Calculated properties

Compound & Space group & Functional & Result & measured \\
\hline
tetragonal lanthanum cobalt silicide LaCoSi & P4/nmm & PBEsol & volume 19.1 Å³ per atom & - \\
FePd & Fddd & r2SCAN & magnetic moment 1.76 μB/atom & FePd (disordered fcc, Fm-3m): saturation moment per atom 1.5 μB (298 K, atomically disordered) \\
monoclinic ordered In$_{0.625}$Al$_{0.25}$Ga$_{0.125}$N & Cm & PBEsol & volume 13.6 Å³ per atom & - \\
tetragonal yttrium manganese ruthenium phosphide YMnRuP$_{2}$ & I-4m2 & r2SCAN & lattice constant a 3.979 Å; length of lattice vector c 9.459 Å; ρ$_{calc}$ 6.806 g/cc; mean NN distance 2.438 Å; mean separation ⟨d⟩ between yttrium and its 22 closest neighbors 3.283 Å & - \\